Computed values

crystal & space group & system & theory & remark & result \\
\hline
(01-12)-oriented 1T-MoS$_2$ surface & P-3m1, trigonal & - & r²SCAN+rVV10 & perhaps lowered by a distortion & surface energy σ 0.27 J m-2 \\
(111)-oriented Bi$_3$Se$_2$S$_2$ surface & C2/m, monoclinic & - & DFT (r2SCAN) & on the BiSeS side of (111), O nearest to Bi, H to S & dissociative adsorption barrier of gas-phase H$_2$O (r2SCAN) 0.17 eV \\
(10-11)-oriented AlTaN$_2$ surface & P6$_3$/mmc, hexagonal & - & DFT (r2SCAN) & - & surface energy σ 2.80 J m-2 \\
(001)-oriented LiBaAlAs$_2$ surface & Fddd, orthorhombic & - & DFT (r2SCAN) & may be polar & surface energy σ 1.37 J m-2 \\
Ac$_2$GaN$_3$ & C2/c, monoclinic & - & hybrid DFT (HSE06) & - & calculated smallest valence-to-conduction band separation at the same k-point 2.73 eV; calculated band gap in the presence of spin-orbit coupling 2.59 eV \\
ZrTa2SnC2 & P-3m1 & - & DFT (r2SCAN) & - & mass density 10.99 g/cm³; formation energy ΔE$_{cp}$ relative to the most competing phases 64 meV per atom; cohesive energy E$_c$ 7.33 eV per atom; density of states at the Fermi level 0.23 per eV per atom \\
Y4Zr4N7 & P2/m & - & DFT (r2SCAN) & - & mass density 6.39 g/cm³; formation energy ΔE$_{cp}$ relative to the most competing phases 38 meV per atom; cohesive energy E$_c$ 6.67 eV per atom; density of states at the Fermi level 0.32 per eV per atom \\
CaF2-type CoSi$_2$ & - & - & DFT (r2SCAN) & - & root-mean-square band velocity at E$_F$ 7.98 10⁵ m/s; ħω_p,a 6.54 eV; b-axis plasma energy ħω_p 6.54 eV; plasma frequency along the c axis 6.54 eV \\
B8Nb7O32Tc & I-42m, tetragonal & - & r²SCANh & - & total magnetic moment per atom 0.00 μB/atom \\
PbZn$_8$Ge$_3$O$_{16}$ & P2, monoclinic & Li atom occupying a Zn lattice site & the study of a defect (r²SCAN, against HSE06's band edges) & - & dopant formation energy ΔE$_f$ at E$_F$ = E$_{VBM}$ + E$_g$/2 0.53 eV \\
KFe$_{12}$Sb$_6$ & P-31m, trigonal & - & DFT (r2SCAN) & - & total magnetic moment per atom 1.62 μB/atom \\
YZr2O5Cl & P-3m1 & - & r²SCAN+rVV10 & - & total magnetic moment per atom 0.00 μB/atom \\